Q: What does r2SCAN+rVV10 give for a-Si0.46Se0.54 (remark: a learned potential made the glass)?
A: The optical dielectric constant is 6.14 and the static relative permittivity is 7.96.

Q: What does r2SCAN+rVV10 give for amorphous Zn76Hf24 oxide (remark: a learned potential made the glass)?
A: The optical dielectric constant is 4.07 and the static relative permittivity is 15.8.

Q: What does r2SCAN+rVV10 give for a-Ta0.64Ba0.36O1.96 (remark: a learned potential made the glass)?
A: The optical dielectric constant is 3.67 and the static relative permittivity is 15.7.

Q: What does r2SCAN+rVV10 give for a-Zr0.72Si0.21Al0.07O1.965 (remark: a learned potential made the glass)?
A: The optical dielectric constant is 4.09 and the static relative permittivity is 17.8.

Task: estimate the r2SCAN+rVV10 result for a-La27.5Mg9.4Hf4.1O58.9 (remark: a learned potential made the glass).
Answer: optical dielectric constant 4.14 and static relative permittivity 25.1

Q: What does r2SCAN+rVV10 give for a-Si0.56Al0.17Ge0.16Zr0.11O1.915 (remark: a learned potential made the glass)?
A: The optical dielectric constant is 2.63 and the static relative permittivity is 6.25.

Task: estimate the r2SCAN+rVV10 result for amorphous C56B35H9 at 2.450 g/cm³ (remark: a learned potential made the glass).
Answer: optical dielectric constant 13.3 and static relative permittivity 18.3

Task: estimate the r2SCAN+rVV10 result for a-Ga0.29Ge0.13Se0.58 (remark: a learned potential made the glass).
Answer: optical dielectric constant 7.33 and static relative permittivity 12.2